DFT results

At the SevenNet-0 (machine-learned potential) level, tetragonal Rh$_{2}$ZnSi$_{2}$ (P4/mbm) shows a volume of 14 Å³ per atom.
At the DFT-r2SCAN level, orthorhombic ordered Ga$_{0.75}$Al$_{0.25}$P$_{0.5}$Sb$_{0.5}$ (Cmm2) shows a volume of 24 Å³ per atom.
At the rSCAN level, tetragonal NbRhNi$_{2}$ (P4/mmm) shows a volume of 13 Å³ per atom.
At the DFT-PBEsol level, trigonal ordered Hf$_{1.5}$Ti$_{0.5}$CGe (P3m1) shows a volume of 15 Å³ per atom.